Q: What does r2SCAN+rVV10 give for AcThTe<sub>6</sub> (Amm2)?
A: The ⟨V<sub>Bader</sub>⟩(Ac) is 25.3 Å³, the ⟨V<sub>Bader</sub>⟩(Th) is 23.2 Å³ and the ⟨V<sub>Bader</sub>⟩(Te) is 35.8 Å³.